Within HSE06 on r²SCAN+rVV10 geometries, polar orthorhombic (Pca2_1) ZrO₂, Al on 3.12% of cation sites, Sc on 3.12% of cation sites, compensating O vacancies on 1.56% of O sites (zero external stress, single Zr₃₀AlScO₆₃ SQS cell, concerted ferroelectric switching by O migration across the cation layers via Pbcm) is found to have a calculated VBM–CBM gap (at the transition state) of 5.0 eV.